Simulation summary

Crystal	Case	Method	Remark	Shortest Br_ads–Ir_surf bond distance [Å]	Shortest H_ads–O_surf bond distance [Å]	Shortest O-H···Br hydrogen bond length, from surface H to acceptor Br [Å]
HBr adsorbate on a clean IrO2(110) substrate	coverage 0.83 per nm², reacted: split into Br (on Ir) and H (on O), 1 Br-H bond opened	r2SCAN+rVV10	the thin slab distorts	2.44	0.98	2.39